With HSEsol, we obtain for BaK<sub>2</sub>Si<sub>4</sub> (Ima2) (+1.5% (001) biaxial strain) a calculated energy band gap of 1.70 eV.
Measurements on HfO2 (amorphous) find a band gap of 5.7 eV (electron energy loss spectroscopy). Calculations on HfO2 (P42/nmc) with GGA-PBE yield a calculated energy band gap of 4.62 eV.
Experimentally, AlN (P63mc) has a band gap of 6.2 eV (2H, direct). Calculations on aluminium nitride with r2SCAN+D3(BJ) yield a calculated energy band gap of 4.86 eV.
As measured, unstrained RbCl (Fm-3m) has a band gap of 8.3 eV. With GW (G0W0@PBEsol), we obtain for rubidium chloride (Pm-3m) (+2.4% (110) biaxial strain, out-of-plane dimension fixed) a calculated energy band gap of 7.45 eV.
Calculations on ordered Zr<sub>0.5</sub>Ti<sub>0.5</sub>Se<sub>2</sub> (I-4m2) (uniaxial strain ∥ [100]: +1.5%) with GGA-PBE yield a calculated energy band gap of 0.00 eV.
With HSE06 hybrid DFT, we obtain for ordered BiSbSe<sub>1.5</sub>Te<sub>1.5</sub> (Pm) a calculated energy band gap of 0.37 eV.
With r2SCAN meta-GGA, we obtain for a sheet of BiSbSe3 a calculated energy band gap of 0.90 eV.
Calculations on TaSi<sub>3</sub>C<sub>4</sub> (P3m1) (uniaxial strain ∥ [11-20]: -1.5%) with WC yield a calculated energy band gap of 0.00 eV.